Calculated properties

crystal & symmetry & method & result \\
\hline
K$_2$ZrS$_3$ & Cmc2$_1$, #36 & r2SCAN+rVV10 & magnetization M 0.0 μB/atom \\
Ni$_5$InP & P4/mmm, #123 & DFT-r2SCAN & lowest antisite pair formation energy 2.23 eV \\
CsAgH2 & R-3m & r2SCAN+rVV10 & heat of formation 0.0 eV atom⁻¹ \\
Tc3C & P63/mmc & DFT-r2SCAN & mass density 10.42 g/cm3; E$_{coh}$ 6.40 eV atom⁻¹; density of states at the Fermi level 0.742 per eV per atom \\